{"formula": "bixbyite In2O3", "sg": "Ia-3", "case": "Ga on In's site next to a vacancy of In, on the In site with 6 O neighbours at a mean 2.19 Å and the In site with 6 O neighbours at a mean 2.19 Å, net spin 1 μB at charge -2 and 0 μB at charge -3, in a metastable form at charge -3", "xc": "DFT-r2SCAN", "remark": "one charge is never the lowest (negative U); this method missed its lab check", "transition level above valence band (-2/-3) [eV]": 1.47, "transition level below conduction band (-2/-3) [eV]": 0.19}
{"formula": "initially adsorbate-free β-Si3N4(0001) surface in a rearranged configuration, carrying adsorbed Cl at 12.0/nm²", "case": "1.50 nm² surface cell", "xc": "HSE06//r2SCAN+rVV10", "remark": "a rebuilt layer, which a real surface needn't reach", "highest occupied level of the slab's upper half (relative to vacuum) [eV]": -7.18, "lowest unoccupied level of the slab's upper half (relative to vacuum) [eV]": -3.40}